We ran LAK on r2SCAN geometries on an O atom (bonded to 3 In and 1 Zn; 2.50 Å from the defect) at an O vacancy (charge +2; the missing O was bonded to 2 In and 1 Ga; nearest metals In at 2.6 Å, In at 2.6 Å, Zn at 2.8 Å, In at 2.9 Å and Ga at 3.1 Å) in InGaZnO$_4$ quenched into the amorphous state at 270 K ps⁻¹ (remark: such values missed their lab check; a learned potential made the glass; the sign means little, as η is near 1) and found that its ¹⁷O QCC (C_Q) is 2.17 MHz.
When the etch step (*Si)3Si(CH3) + H2O(g) + H2O(g) → (*Si)3Si(OH) + CH4(g) + H2O(g) (H2O replacing CH3, with a second H2O as the proton's relay) on Si(111):CH$_3$ (one CH$_3$ bound to each first-layer Si) (cell area 1.15 nm²) is calculated with r2SCAN+rVV10 (remark: not checked against measurements), the co-adsorption energy of the two reactant molecules (negative if bound) is -0.51 eV, the E(separated products) − E(separated reactants) is -0.94 eV, the final-state energy relative to the separated reactants (products still adsorbed) is -1.36 eV and the ΔE$_{des}$ for removal of both gas-phase products is 0.43 eV.
When N on O's site in monoclinic HfO2 (space group P21/c) (charge 0, spin 1/2, on the O site with 3 Hf at a mean 2.08 Å, about C1 symmetry, nucleus: O with 3 Hf at 2.05 to 2.13 Å, 2.79 Å from the atom with the most spin) is calculated with r2SCAN on HSE06 geometries (remark: this charge is never the stable one; in a test radical the isotropic part was over 25% off the all-electron value), the ¹⁷O isotropic hyperfine coupling constant is -8.66 MHz and the ¹⁷O dipolar hyperfine coupling T (A∥ = a$_{iso}$ + 2T) is -5.32 MHz.
When thermal ALD of Ru on Ru(0001) from Ru(C6H6)(tmm), then O3, then H2 (doses: 10 Pa for 2 s then 100 Pa for 10 s then 100 Pa for 10 s, with 5 s purges, tmm: trimethylenemethane) is calculated with a mean-field microkinetic model on optB88-vdW//rev-vdW-DF2 (worse than guessing on published processes) (remark: this model missed its lab check; the model has no sink for the precursor's carbon, so any that stays limits growth; no growth of Ru, with solid RuO2 favoured; that may be false, as this functional puts deposition too far uphill; the lack of growth may be false, as a ligand can't leave in the model), the net GPC (Ru, 100 °C) is 0.00 atoms/nm².
When a complex of aluminum replacing silicon and sulfur replacing oxygen (Al$_{\mathrm{Si}}$–S$_{\mathrm{O}}$) in α-quartz SiO$_2$ (q = +1) is calculated with r2SCAN, the net Bader charge of one oxygen atom located 1.1 Å from the centre of the defect is -1.38 e, the net Bader charge of one oxygen atom located 1.9 Å from the centre of the defect is -1.60 e, the net Bader charge of one oxygen atom located 2.1 Å from the centre of the defect is -1.60 e, the net Bader charge of one silicon atom located 2.8 Å from the centre of the defect is 3.22 e, the net Bader charge of one silicon atom located 3.0 Å from the centre of the defect is 3.10 e and the net Bader charge of one silicon atom located 3.1 Å from the centre of the defect is 3.22 e.